Computed values

amorphous Ta2O5 with 4.7 OH per nm², N atom (in C9H24N3Zr; bonded to 2 C and Zr; N-C 1.45 Å, N-Zr 2.03 Å; one of 2 alike) of the adsorbed product of the step O-H* + Zr(NEtMe)4 → O-Zr(NEtMe)3* + HNEtMe, coverage 0.79 per nm²; r2SCAN ΔSCF on r2SCAN+rVV10 geometries (remark: not checked against measurements; one small patch, and a learned potential made the glass; the surface is metastable, as it has a lower form; the product may have lower forms); N 1s BE shift (ref. N bonded to 2 C and Zr in TEMAZ gas): -0.32 eV; initial-state part of the N 1s shift (relative to N bonded to 2 C and Zr in gaseous Zr(NEtMe)4): 0.49 eV; final-state (screening) part of the N 1s shift (relative to N bonded to 2 C and Zr in gaseous Zr(NEtMe)4): -0.81 eV
AlN, carbon at the nitrogen position adjacent to calcium at the aluminum position, charge +1, spin 1/2, about Cs symmetry, nucleus: Ca with 3 N at 2.17 to 2.23 Å and 1 C at 2.31 Å, part of the defect, 2.23 Å from the atom with the most spin; DD-PBE0 on HSE06 geometries (remark: this charge is never the stable one); atomic spin population (Voronoi partitioning): 0.048 electrons
Ge–O rupture in Ge(GeH₃)(OH)₂–OGeH₃ by HF in aqueous medium (cluster model, native GeOx), associative alternative to the lowest reaction path identified, at 1 M etchant with 3 more explicit waters; ωB97M-V/C-PCM//B3LYP-D4 (remark: this method missed its lab check); Δ‡G at 25 °C (greatest increase from the reactants or any preceding local minimum): 61.1 kJ mol⁻¹
Zn-substituted Pbca ZrO₂ (antipolar orthorhombic), Zn/(all cations) = 3.12%, compensating O vacancy site fraction = 1.56%, +2% biaxial strain relative to the polar phase's (111) plane, lowest-energy orientation for this phase, one Zr₃₁ZnO₆₃ SQS cell; LDA (remark: not checked against measurements); shortest pseudocubic lattice parameter: 5.040 angstrom; intermediate axis length of the pseudocubic unit cell: 5.074 angstrom; longest pseudocubic axis: 5.255 angstrom
bare GaN(10-10), N atom (bonded to 2 C and Ti, and to Ga of the surface; one of 2 alike) of intact adsorbed Ti(NMe2)4, coverage 1.01 per nm²; HSE06 ΔSCF on r2SCAN+rVV10 geometries (remark: not checked against measurements; partly dissociated, with a bond stretched by over 18%); ΔEB(N 1s) relative to N bound to 2 C and Ti in TDMAT vapor: 0.69 eV
gas-phase dissociative ionization e⁻ + Si(NH2)(NMe2)3 → Si(NH2)(NMe2)2 + NMe2⁺ (rearranged) + 2 e⁻; ωB97M-V//ωB97X-D3(BJ) (remark: not checked against measurements); thermodynamic threshold (T = 0 K): 10.07 eV
Ti [P63/mmc], La on Ti's site at the top of the slip by 1/3[-12-10] on (10-10); RPBE on r2SCAN geometries (remark: not checked against measurements); E_seg at the site nearest the fault plane, negative for binding: -0.545 eV; segregation energy on the site near the fault that is lowest in r2SCAN but not in this method, negative if bound: -0.519 eV
Si, substitutional gold dopant adjacent to the manganese interstitial, charge -1, spin 5/2, about C3v symmetry, nucleus: Mn with 9 Si at 2.50 to 2.76 Å and 1 Au at 2.52 Å, part of the defect and with the most spin; HSE06 (remark: not checked against measurements; sensitive to the k-mesh); CQ(⁵⁵Mn): -32.3 MHz; EFG asymmetry parameter η: 0.00
F-43m phase of SiGe with Cd-for-Ge substitution at 6.25% of the Ge positions (doping level 1.5×10²¹ cm⁻³), ordered alloy, neutral dopants in a periodic supercell, undoped r2SCAN lattice parameters, without SOC; TASK on r2SCAN geometries (remark: not checked against measurements); position of the L conduction-band minimum relative to Ec before doping: 0.541 eV
CuAu-I ordered InGaAs₂, silicon at the indium position adjacent to the indium vacancy, In and Ga in alternate (001) planes (the real alloy is mostly random), charge -2, Cs symmetry, local vibrational mode: the highest of 3; PBEsol at r2SCAN's lattice; harmonic vibrational frequency (64-site supercell, single k-point): 363 cm⁻¹
3C-SiC [F4̄3m, cubic], zinc at the silicon position, 3C polytype, charge +1, spin 3/2, about Td symmetry, nucleus: C with 4 Si at 1.88 to 1.89 Å, 6.02 Å from the atom with the most spin, mean of 12 alike; HSE06; smallest-magnitude principal value of the ¹³C hyperfine tensor: 0.02 MHz; A(¹³C) principal value (second largest in magnitude): -0.05 MHz; A(¹³C) principal value (largest in magnitude): 1.28 MHz; core spin-polarisation contribution to the ¹³C Fermi contact term: -0.46 MHz
Pd₂In [Pnma, orthorhombic], single-crystalline, specularity parameter p = 0, average over crystal orientations; r2SCAN + a Boltzmann size-effect model (remark: not checked against measurements; its bulk resistivity comes from a calculation that missed its lab check); resistivity of a 5 nm wide square wire at 295 K: 44.8 micro-ohm cm; resistivity of a 10 nm wide square wire at 295 K: 29.2 micro-ohm cm; resistivity of a 20 nm wide square wire at 295 K: 21.1 micro-ohm cm; resistivity of a 50 nm wide square wire at 295 K: 16.3 micro-ohm cm
baddeleyite (ZrO₂), zirconium self-interstitial, spin-polarized, total moment 1 μB at charge state +1 and 0 μB at charge state 0; r2SCAN (remark: the host also self-traps holes; such values missed their lab check); PL band width W(0 K) for hole capture by the 0 state: 0.43 eV
gas-phase dissociative electron attachment e⁻ + PMe2Ph → PMe2⁻ + Ph; CCSD(T)//ωB97X-D3(BJ) (remark: not checked against measurements); thermodynamic threshold (T = 0 K): 2.99 eV
normal Ge-Ge bond close to the Ge(001)/GeO₂ interface in model 2, 0.0 Å into the Ge from interface 1, total charge 0, reaction: Ge-Ge + H2 → Ge-H + H-Ge; HSE06 + transition-state theory with a kT/h prefactor (remark: one path at one site in one model; not checked against measurements); log10 of the ZPE-corrected forward rate constant in s⁻¹ at 125 °C: -14.2; log10 of the ZPE-corrected forward rate constant in s⁻¹ at 400 °C: -2.9; log10 kr (s⁻¹, ZPE-corrected, T = 125 °C): -7.6; log10 kr (s⁻¹, ZPE-corrected, T = 400 °C): 1.0
SiH₄* dissociation into SiH₃* and H* on Si-terminated TaSi₂(101̄2) with 6.5 preadsorbed I atoms per nm², 1.53 nm² of surface per periodic cell; optB88-vdW//rev-vdW-DF2 (remark: the same calculation in rev-vdW-DF2 missed its lab check on clean surfaces' barriers; the surface itself rearranges; the layer rearranges into a higher form than its reference, and a lower one may exist; an adsorbed state may be short-lived; the barrier may be far too high, as the path may not begin at the reactant's lowest pose; the search may have missed a lower arrangement of the layer; getting through the layer probably has a higher barrier); activation energy of the reverse reaction from the separately adsorbed products: 0.34 eV